DFT results

[r2SCAN] Ca3Ga2Ge2 (C2/m): interband ε2 (0.5 eV) = 9.3, interband ε2 (0.75 eV) = 11, interband ε2 (1 eV) = 12, interband ε2 (1.25 eV) = 11, interband ε2 (1.5 eV) = 13, interband ε2 (2 eV) = 16
[r2SCAN] hexagonal GaNi₂Ba (P6₃/mmc): interband ε2 (0.5 eV) = 56, interband ε2 (0.75 eV) = 20, interband ε2 (1 eV) = 13, interband ε2 (1.25 eV) = 11, interband ε2 (1.5 eV) = 14, interband ε2 (2 eV) = 12
[r2SCAN] tetragonal Al₂Rh₃Nb (P4/mmm): interband ε2 (3 eV) = 16, interband ε2 (5 eV) = 8.7
[r2SCAN] HfPdAg (I4mm): interband ε2 (3 eV) = 9.4, interband ε2 (5 eV) = 14
[r²SCAN+U] cubic Mn₆Mg₄CsO₁₅ (Im3̄m): interband ε2 (3 eV) = 2.5, interband ε2 (5 eV) = 7.3
[r2SCAN] cubic Mg₇Sb (Fm3̄m): interband ε2 (0.5 eV) = 79, interband ε2 (0.75 eV) = 65, interband ε2 (1 eV) = 48, interband ε2 (1.25 eV) = 40, interband ε2 (1.5 eV) = 47, interband ε2 (2 eV) = 35
[r2SCAN] trigonal BaGe₂ (barium digermanide) (P3̄m1): interband ε2 (0.5 eV) = 14, interband ε2 (0.75 eV) = 16, interband ε2 (1 eV) = 14, interband ε2 (1.25 eV) = 12, interband ε2 (1.5 eV) = 14, interband ε2 (2 eV) = 17
[r2SCAN] La2CuZn2 (C2/m): interband ε2 (0.5 eV) = 84, interband ε2 (0.75 eV) = 63, interband ε2 (1 eV) = 46, interband ε2 (1.25 eV) = 37, interband ε2 (1.5 eV) = 30, interband ε2 (2 eV) = 20
[r2SCAN] tetragonal AuPdCa₂N (P4/mmm): interband ε2 (3 eV) = 8.5, interband ε2 (5 eV) = 4.0
[r2SCAN] cubic MoNbTi₂ (F4̄3m): interband ε2 (0.5 eV) = 45, interband ε2 (0.75 eV) = 41, interband ε2 (1 eV) = 30, interband ε2 (1.25 eV) = 27, interband ε2 (1.5 eV) = 24, interband ε2 (2 eV) = 21
[r2SCAN] tetragonal Co₂Fe₃ (P4/mmm): interband ε2 (3 eV) = 18, interband ε2 (5 eV) = 4.9
[r2SCAN] tetragonal GaNi₂FeN (P4/mmm): interband ε2 (3 eV) = 15, interband ε2 (5 eV) = 14
[r2SCAN] tetragonal Ru₄Nb₃Ta (P4/mmm): interband ε2 (3 eV) = 30, interband ε2 (5 eV) = 16
[r2SCAN] Y8CP3Se3 (R-3m): interband ε2 (3 eV) = 6.4, interband ε2 (5 eV) = 6.6
[r2SCAN] orthorhombic Al₅Zr₃ (Cmcm): interband ε2 (3 eV) = 16, interband ε2 (5 eV) = 12
[r2SCAN] tetragonal Rh₅Ge₇ (I4mm): interband ε2 (0.5 eV) = 36, interband ε2 (0.75 eV) = 22, interband ε2 (1 eV) = 26, interband ε2 (1.25 eV) = 39, interband ε2 (1.5 eV) = 30, interband ε2 (2 eV) = 23